First-principles data

InBi(100) in P4/nmm, film thickness 12.2 Å; r2SCAN+D3(BJ); theoretical bandgap 0.00 eV
Ru3Ir2NiAl2(110) in P4/mmm, film thickness 9.6 Å; r2SCAN; electron work function 5.01 eV
ZrNiGe in Pnma; PET-OMat-S (machine-learned potential); volume 15.7 Å³/atom
Ti2C in P-3m1, neutral interstitial carbon (C_i), 27-atom supercell; rMS-RPBEl; density of states N(E) averaged over approximately E_F ± 0.4 eV 0.662 states/eV per atom
Ga2Al5As7 in Cm, neutral Al vacancy (site 2 of 5), 42-atom cell; HSE06; theoretical largest E_g near the Fermi energy 1.612 eV; theoretical gap between the highest occupied and lowest unoccupied levels 0.000 eV
YTi3Pd12 in P4/mmm, neutral interstitial boron (B_i), 32-atom supercell; r2SCAN; density of states N(E) averaged over approximately E_F ± 0.4 eV 0.863 states/eV per atom
Hf3TaNb2C6(010) in C2/m, film thickness 14.4 Å; r2SCAN+SOC (remark: doubtful: it includes the strain energy of another functional's geometry); surface energy γ 3.48 J/m^2
SnGeO3 in P21/c, germanium-site aluminum (Al_Ge), 1 out of 8; HSE06; theoretical largest E_g near the Fermi energy 2.246 eV; theoretical gap between the highest occupied and lowest unoccupied levels 0.270 eV; maximum spin magnetic moment on a single atom 0.127 Bohr magnetons
rutile MgF2(110), film thickness 9.8 Å; r2SCAN; EA 2.37 eV
CaAg4P2(001) in P42/mnm, film thickness 8.2 Å; r2SCAN; density of states N(E) averaged over approximately E_F ± 0.2 eV 0.303 states/eV per atom
LaSc3Al8 in Cm, scandium-site titanium (Ti_Sc) (next to 12 Al, 3 La and 1 Sc), 1 out of 9; rev-vdW-DF2 (remark: doubtful: it includes the strain energy of another functional's geometry); ΔE_sub 0.85 eV
Ta2NbIn2S6 in C2, sulfur-site tellurium (Te_S), 1 out of 18; HSE06 (remark: doubtful: it includes the strain energy of another functional's geometry); ΔE_sub 1.25 eV